DFT results

Crystal  Symmetry  Functional  Phonon mean free path at 50% cumulative lattice thermal conductivity at 300 K (BTE, r2SCAN+U) [nm]  Four-phonon scattering fraction for heat-carrying modes at 300 K from the Boltzmann transport equation with r2SCAN+U [%]
Rh2O3(II)-type Fe2O3  Pbcn  r2SCAN+U  39.2  4.2